Calculated properties

| Crystal | Symmetry | Functional | ΔH_f [eV per atom] |
|---|---|---|---|
| Gd3AsS5Cl2 | Cc | r2SCAN meta-GGA | -1.94 |